compound  symmetry  case  functional  remark  result
bare (110) face of tungsten  -  inhibitor layer of CF3COOH (bound by CF3COOH → C2OF3* + O* + ½ H2), in-plane cell area 1.48 nm², areal density of 0.7 molecules/nm²  r2SCAN+rVV10  the first product reacted further  electronic work function (eWF) 5.10 eV
tBuCOOH adsorbed on amorphous SiO2 with 4.1 Si-CH3 per nm²  -  coverage 0.69 per nm², reacted: C6H13O2 (with CH3 from the surface, on Si)  ωB97M-V//r2SCAN+rVV10  not checked against measurements; one small patch, and a learned potential made the glass; other products may be lower  reactive chemisorption energy, gas-phase reference (negative = exothermic) -1.20 eV
decomposition of adsorbed CHCHCHCCHCH to adsorbed CHCHCHC and adsorbed C2H2 on the Ru(10-11) surface  -  -  rev-vdW-DF2  -  C–C separation in the transition state of the bond undergoing scission 1.99 Å; abs(ν_imag) at the TS, rigid slab 249 cm-1; Bader charge on the adsorbate in the transition state (net) -1.27 e; zero-point energy correction to the forward activation energy -0.01 eV
hexagonal cadmium monosulfide  -  substitutional Si on the Cd site  hybrid DFT (HSE06)  a further charge may be stable  maximum stable charge state 2 e; lowest stable charge state 0.00 e
C2/m β-Ga2O3 with 8.33% Sc-for-Ga substitution (3.2×10²¹ dopants per cm³)  -  neutral dopants periodically arranged on sites with 6-fold oxygen coordination, undoped lattice constants from r2SCAN, SOC omitted  LAK on r2SCAN geometries  not checked against measurements  number of free carriers each dopant contributes to the host bands 0.00
monoclinic hafnium(IV) oxide  -  Ti interstitial defect, charge +3, spin 1/2, about C1 symmetry, nucleus: Hf with 7 O at 1.99 to 2.34 Å and 1 Ti at 2.57 Å, 2.57 Å from the atom with the most spin  r2SCAN on HSE06 geometries  hardly checked against measurements for such a metal; the isotropic part lacks core polarization  ¹⁷⁷Hf isotropic hyperfine parameter a_iso 0.58 MHz; axial hyperfine constant b of hafnium-177 with A∥ = a + 2b 5.08 MHz
the aqueous cleavage of the Si-O bond of Si(OH)3-OH by two HF  -  3 further explicit waters, etchant at 1 mol/L, its parts already together, associative path  ωB97M-V/C-PCM//B3LYP-D4  this method missed its lab check; the change with temperature is unreliable  log10 of the per-bond transition state theory rate in s⁻¹ at 80 °C with 1 M preformed etchant complex 2.0
Al(Me-amd)(C2H5) adsorbed on Al/Rh-terminated RhAl(110)  -  Me-amd: N,N'-dimethylacetamidinate  rev-vdW-DF2  -  d_min(Al–Rh), adsorbate Al to surface Rh 2.44 Å; nearest-neighbour distance from adsorbate Al to surface Al 2.97 Å; d_min(N–Al), adsorbate N to surface Al 2.19 Å; longest aluminum-carbon bond length in the adsorbate 2.45 Å; longest intra-adsorbate C-C bond length 1.53 Å; longest aluminum-nitrogen bond length in the adsorbate 2.03 Å
low-density a-InGaZnO4 (ρ = 4.75 g/cm³)  -  O atom (bonded to 1 In, 2 Ga and 1 Zn at 1.87 to 2.33 Å), pristine structure from quench run 1  LAK on r2SCAN geometries  such values missed their lab check; a learned potential made the glass  oxygen-17 quadrupolar coupling C_Q -2.98 MHz
aqueous reaction in which the HO2⁻ anion oxidizes the silicon–germanium bond of the SiGe model cluster Si(GeH3)F2-GeH3  -  extra explicit H2O: 3, etchant: 1 mol/L, reaction type: multistep oxidation  r2SCAN-D4/SMD//B3LYP-D4  this method missed its lab check  complexation free energy at 25 °C (reactant complex minus separated reactants) 22.9 kJ mol⁻¹; ΔG(INT) vs. separated reactants (adduct, 25 °C) -46.0 kJ mol⁻¹; Gibbs free energy of TS2 (Ge–O bond formation, Si–Ge and O–O bond cleavage, H transfer) relative to the separated reactants at 25 °C -56.1 kJ mol⁻¹; G(product complex) − G(separated reactants) at 25 °C -503.3 kJ mol⁻¹
a-In–Ga–Zn–O with cation ratio In:Ga:Zn = 5:1:6  -  In atom (bonded to 5 O at 2.09 to 2.36 Å), pristine structure from quench run 3  HSE06 on r2SCAN geometries  such values missed their lab check, which had only other elements; a learned potential made the glass  ¹¹⁵In NQCC (C_Q) 227 MHz
reaction LuCl3⁺(g) → LuCl2(g) + Cl⁺(g)  -  -  ωB97M-V//ωB97X-D3(BJ)  not checked against measurements  ΔE_diss(0 K) 7.44 eV
ligand-exchange pathway from BBr3 + SiH3N(CH3)2 to BBr2N(CH3)2 + SiH3Br in the gas phase  -  -  PBE0-D3(BJ)//ωB97X-D3(BJ)  not checked against measurements  298 K activation enthalpy for the singlet channel measured from the separated-reactant asymptote -41.6 kJ mol⁻¹
Bi atom dissolved interstitially in amorphous Si3N4  -  average of the lowest-energy sites of the cells  DD-PBE0 on r2SCAN geometries  not checked against measurements; a learned potential made the glass; the guest binds to a flaw of the glass in some cells  ε(+3/+2) − Ev 1.86 eV; ε(+2/+1) − Ev 2.08 eV; ε(+1/-1) − Ev 2.88 eV
a-In–Ga–Zn–O with cation ratio In:Ga:Zn = 1:2:1  -  O atom (bonded to 2 In, 1 Ga and 1 Zn at 1.86 to 2.26 Å), pristine structure from quench run 2  LAK on r2SCAN geometries  such values missed their lab check; a learned potential made the glass  oxygen-17 quadrupolar coupling C_Q 2.91 MHz
diamond cubic Si  Fd-3m  Zn on Si's site next to interstitial Cu, charge 0, spin 1/2, about Cs symmetry, nucleus: Si with 3 Si at 2.34 to 2.36 Å, 1 Zn at 2.42 Å and 1 Cu at 2.64 Å, 3.93 Å from the atom with the most spin  hybrid DFT (HSE06)  rough, as it's sensitive to the k-mesh; the isotropic part lacks core polarization  eigenvalue of A(²⁹Si) closest to zero 9.13 MHz; middle principal silicon-29 HFC value by magnitude 11.3 MHz; ²⁹Si A-tensor eigenvalue of greatest magnitude 12.2 MHz
gas-phase electron-impact dissociative ionization e + Rh(PF3)3 → Rh(PF3)2⁺ + PF3 + 2e  -  -  B2GP-PLYP-D3(BJ)//ωB97X-D3(BJ)  not checked against measurements  thermochemical threshold at 0 K 9.01 eV
perovskite-structured CaTiO3  -  Pm phase under (001) epitaxial strain of -3%  r2SCAN+rVV10  not checked against measurements  average distance from Ca to its bonded neighbors 2.420 Å; shortest bond distance involving calcium 2.257 Å; ECoN(Ca) 7.4; largest deviation of Ca from its ideal lattice site 0.33 Å; average distance from Ti to its bonded neighbors 1.919 Å; shortest bond distance involving titanium 1.868 Å
elementary step HCHO* + * → HCO* + H* on Mo(321)  -  -  RPBE//rev-vdW-DF2  not checked against measurements  ΔE_rxn (species adsorbed separately) -0.41 eV
SiH2Cl2_ads → SiH2Cl_ads + Cl_ads on silicon-terminated Mo3Si(110)  -  -  optB88-vdW//rev-vdW-DF2  not checked against measurements  ΔE_rxn (species adsorbed separately) 0.04 eV
gas-phase reaction ZnCl(O2CH) → ZnHCl + CO2  -  -  r2SCAN-D4//PBE0-D3(BJ)  not checked against measurements  ΔH‡_298K for a single step 129.2 kJ mol⁻¹
gas-phase reaction Ru2F10 → 2 RuF5  -  -  RPBE//PBE0-D3(BJ)  not checked against measurements; a ground state's spin is unsure  ΔHd at 298 K (dissociation) 111.1 kJ mol⁻¹
nitrogen substituting for oxygen in amorphous indium gallium oxide with In:Ga = 3:1  -  3-fold O site, pre-defect bonds to In of 2.06/2.07/2.10 Å  HISS  a learned potential made the glass; not checked against measurements, and a related check on crystals missed; a single hole may be bound too weakly; one site in one model  effective U of the defect 1.08 eV
amorphous In-Ga-Zn oxide (In:Ga:Zn = 1:3:6)  -  metal with a share of the trapped electrons at an O vacancy holding one H (charge -1; with two electrons trapped on metals)  LAK on r2SCAN geometries  such values missed their lab check; a learned potential made the glass; some sites may ionize in a larger cell; some sites aren't minima in HSE06; some sites include a lasting rearrangement of the glass; most sites are probably less stable than at charge +1  ⁷¹Ga nuclear quadrupole coupling constant C_Q (mean absolute value, 7 sites with Ga in that position) 23.2 MHz; smallest magnitude of the ⁷¹Ga quadrupole coupling constant C_Q over 7 sites where the metal is Ga 18.1 MHz; largest magnitude of the ⁷¹Ga quadrupole coupling constant C_Q over 7 sites where the metal is Ga 31.1 MHz; standard deviation (1σ) of the magnitude of the ⁷¹Ga quadrupolar coupling constant C_Q over 7 sites where that atom is Ga 4.1 MHz